Compound, Symmetry, Case, Method, Remark, Result
NbMn, R-3m, "(10-10) slab, 3.5 Å thick", PET-OMat-S (machine-learned potential), -, surface energy 1.79 J/m2
RuCuAl4, R-3m, "(11-20) surface, 6.2 Å film", DFT (r2SCAN), -, work function 4.39 eV
Sc2Ni2In, P4/mbm, "(100) slab, 10.6 Å thick", DFT (r2SCAN), doubtful, density of states within about 0.2 eV of the Fermi level 0.588 states/eV per atom
HfSSe, P3m1, "2D form, number of layers: 2", PBE+rVV10L, -, electron affinity 5.09 eV
NiAs-type CrSb, -, -, DFT (PBEsol), -, net magnetic moment 1.43 μB/atom
Li2BiAsO6, R3, -, DFT (PBEsol), -, lattice constant a 5.188 Å; lattice constant c 14.15 Å
Al4Se3S, P3m1, "neutral Se self-interstitial (Se_{i}), 32-atom supercell, referenced to the pure elements", PBE+D3, doubtful: it includes the strain energy of another functional's geometry, formation energy -0.22 eV
MgMnMo2N4, P-3m1, "C substituting for N (CN) (next to 3 Mn and 3 Mo), C doping level: 25%", DFT (LDA), -, density of states within about 0.4 eV of the Fermi level 0.344 states/eV per atom; spin polarisation near the Fermi level 13.38 %; net spin moment of the cell 0.662 μB; largest spin moment on one atom 0.670 μB